DFT results

PBEsol (partly with r2SCAN force constants) + T-matrix gives Ru on Si's site in 4H-SiC in P63mc (4H polytype, hexagonal (h) Si site, charge +1, 1 unpaired electron) (remark: not checked against measurements; the defect's scattering is probably a little low; a charged defect's resonance can depend on the cell's size; leaves out scattering by the defect's spin or reorientation; rough, as its electronic state depends on the k-points; the force constants are rough; sensitive to a small gap between the defect's levels) a lowest resonance frequency of phonon scattering from scattering phase shifts, sharp and broad resonances alike of 4.0 THz.